First-principles data

Compound  Symmetry  System  Functional  Remark  Isotropic hyperfine coupling constant a_iso of ⁴³Ca [MHz]  Anisotropic ⁴³Ca hyperfine constant b (A∥ = a + 2b) [MHz]
monoclinic Ga₂O₃  -  complex of a Ge substitutional on Ga and a Ca substitutional on Ga, charge +1, spin 1/2, on the Ga site with 4 O at a mean 1.84 Å and the Ga site with 6 O at a mean 2.00 Å, about C1 symmetry, nucleus: Ca with 6 O at 2.18 to 2.31 Å, part of the defect, 2.31 Å from the atom with the most spin  DD-PBE0 on HSE06 geometries  the isotropic part lacks core polarization  2.27  -0.38
wurtzite GaN  P6₃mc  complex of a Ca substitutional on Ga and a B substitutional on Ga, charge 0, spin 1/2, about Cs symmetry, nucleus: Ca with 4 N at 2.22 to 2.29 Å, part of the defect, 3.14 Å from the atom with the most spin  PBEsol on HSE06 geometries  the isotropic part lacks core polarization  -0.26  -0.31